DFT results

## Ni-Sn compound Ni₅Sn [R32], neutral Ni monovacancy (V_{Ni}) (next to 9 Ni and 3 Sn), 24-atom cell, Ni-rich growth conditions
HSE06 results
remark: doubtful: it includes the strain energy of another functional's geometry
E_form: -0.83 eV